First-principles data

Task: estimate the r²SCAN+rVV10 result for the band of the O-H stretch of hydrogen-bonded OH bonded to Si (one mode per cell) at the reacting site after the step O-Ru(C5H5)* + H2O → O-Ru(OH)* + CpH (earlier: RuCp2 binds at O-H and loses Cp as CpH) on α-cristobalite SiO2(101) with 4.9 single silanols per nm² (1.6 nm² cell) (remark: such values missed their lab check in r2SCAN+rVV10; the product may have lower forms; rough for a hydrogen-bonded group).
Answer: anharmonicity-corrected wavenumber (Morse model) 3019 cm^-1